compound & space group & system & functional & remark & result & lab value \\
\hline
IrGe & Pnma & (010)-oriented surface, 7.1 Å slab & WC & doubtful: it includes the strain energy of another functional's geometry & surface energy 1.9 J/m² & - \\
Bi$_{3}$SbS$_{2}$TeSe$_{3}$ & Cm & sheet, 1L nanosheet & r2SCAN+D4 & doubtful & electron affinity 5.1 eV & - \\
SrTe & - & (001) film, about 13 Å thick, with Ca for the outermost Sr & HSE06@PBE & - & electron affinity 2.6 eV & - \\
tetragonal tungstic oxide & P4/ncc & - & HSE & - & calculated band gap 1.9 eV & WO3 (γ, monoclinic I): band gap = 2.6 eV (298 K) \\